wurtzite ZnO (space group P63mc), Cu on Zn's site next to Na on Zn's site, charge 0, spin 1, about Cs symmetry, nucleus: Zn with 4 O at 1.96 to 1.97 Å, 3.25 Å from the atom with the most spin, mean of 2 alike by HSE -> ⁶⁷Zn quadrupolar coupling constant C_Q 6.86 MHz, η_EFG 0.83, net unpaired spin inside the atomic Voronoi polyhedron 0.005 electrons, atomic s spin population ρ_s (PAW sphere) -0.002 electrons, d-orbital spin population in the atom's PAW sphere 0.007 electrons